Computed values

Calculations on a 2D sheet of monoclinic Pt4ZrS5Se5 [#8] (1L) with HSE06+D3(BJ) yield a mean electron mass of 0.52 m_e. Calculations on a 2D sheet of monoclinic PtZrSSe3 [#8] (1L) with rVV10 yield a mean electron mass of 0.41 m_e. With r²SCAN, we obtain for orthorhombic ZnSr2PAs [#36] a mean electron mass of 0.18 m_e. Calculations on trigonal Ge2Bi2S5 [#164] with rVV10 yield a mean electron mass of 0.22 m_e. Calculations on a 2D sheet of triclinic Bi2BaF12 [#2] (2 layers thick) with PBEsol+D3(BJ) yield a mean electron mass of 1.07 m_e. Calculations on monoclinic MnAgBr3 [#12] with r²SCAN yield a mean electron mass of 0.30 m_e. With HSE06+D3(BJ), we obtain for a 2D sheet of rhombohedral Ga2RaBr6 [#146] (1L) a mean electron mass of 0.94 m_e. With r²SCAN, we obtain for orthorhombic CrInS3 [#36] a mean electron mass of 1.09 m_e. Calculations on monoclinic Mo2SSeTe2 [#8] with SCAN+rVV10 yield a mean electron mass of 0.54 m_e. Calculations on triclinic BiPbAsO5 [#2] with HSE yield a mean electron mass of 0.64 m_e. With r2SCAN+rVV10, we obtain for trigonal Mn2GeI6 [#162] (remark: not the ground state; doubtful) a mean electron mass of 2.26 m_e. Calculations on Al2V2O7 [C2/c] with r²SCAN (remark: doubtful) yield a mean electron mass of 4.14 m_e. With GGA-PBEsol, we obtain for gamma-PbCsCl3 a mean electron mass of 0.82 m_e. Calculations on tetragonal TiAg2MgS4 [#82] with BEEF-vdW (remark: doubtful) yield a mean electron mass of 1.17 m_e. Calculations on Al2PBi [I-42d] with PBEsol+D3(BJ) yield a mean electron mass of 0.31 m_e. With r2SCAN+rVV10, we obtain for a 2D sheet of monoclinic In4Se3S [#10] (2 layers thick) a mean electron mass of 0.19 m_e. Calculations on HgPtCl6 [C2/m] with r²SCAN (remark: doubtful) yield a mean electron mass of 2.06 m_e. With r2SCAN+D3(BJ), we obtain for monoclinic Mo3S2Se4 [#8] (remark: doubtful) a mean electron mass of 0.64 m_e. Calculations on zircon-type ScVO4 [I41/amd] with rSCAN yield a mean electron mass of 1.09 m_e. Calculations on orthorhombic CoTeMoO6 [#18] with rVV10 (remark: not the ground state; doubtful) yield a mean electron mass of 7.24 m_e. Calculations on Sc3BiSe6 [P21/m] with r²SCAN yield a mean electron mass of 1.31 m_e. Calculations on a sheet of TlAsS2 [P-1] (1 layer) with rev-vdW-DF2 yield a mean electron mass of 0.74 m_e. With GGA-PBEsol, we obtain for rhombohedral Cd3Mg2S4Te [#160] a mean electron mass of 0.15 m_e. With BEEF-vdW, we obtain for monoclinic GaCuSTe [#9] a mean electron mass of 0.10 m_e.